crystal	system	theory	shortest bond from adsorbate C to surface Ir [Å]	C-H bond length within the adsorbate [Å]
CH3 adsorbed on Ir(111) precovered with 5.8 CH3C per nm²	1.03 nm² cell	rev-vdW-DF2	2.14	1.10